With HSE06+D3(BJ), we obtain for an atomically thin sheet of SnS₂ (tin(IV) sulfide) (2L, θ = 180°, S atop Sn) a theoretical energy band gap of 2.28 eV. Calculations on Li₂CuHgSb₂ (lithium copper mercury antimonide) (P3m1, No. 156) (2/2 superlattice) with PBEsol yield a V/N of 20.3 Å³/atom. With PBEsol, we obtain for FeB-type titanium monosilicide (Pnma, No. 62) a V/N of 14.5 Å³/atom. Calculations on α-iron(II) sulfate with LDA+U yield a theoretical energy band gap of 3.78 eV.